DFT results

Compound, Case, Theory, "E_kin,⊥(GeH2) at t = 494.8 fs [eV]"
dimerized Si0.5Ge0.5(100) (2×1) precovered with one H per dimer atom and loaded with an additional 0.8 HF per nm², "recoil ejection of GeH2 from the surface, kick along the outward normal to the group GeH2 as a whole, which has 1 Ge-Si and 1 Ge-Ge bonds to the surface and whose Ge lies 1.38 Å below the highest atom, 1.22 nm² cell at 0 K, one trajectory after a recoil of 5.391 eV", r²SCAN molecular dynamics, 0.02